DFT results

Bi4Sb4SeSTe10 in P1, no. 1 / PBE0 (remark: doubtful: it includes the strain energy of another functional's geometry) / mixing enthalpy with respect to Cm Bi2Sb2SeTe5 and Cm Bi2Sb2STe5 -0.382 meV atom⁻¹